{"formula": "Na2AgSbCl6", "sg": "R3", "case": "Mn_{Ag} center, 1 out of 4", "xc": "HSE06 hybrid DFT", "calculated max. energy gap near E_F [eV]": 2.643, "calculated energy gap between occupied and unoccupied states [eV]": 0.000, "total magnetic moment per cell [Bohr magnetons]": 4, "maximum atom-resolved spin moment [Bohr magnetons]": 4.563}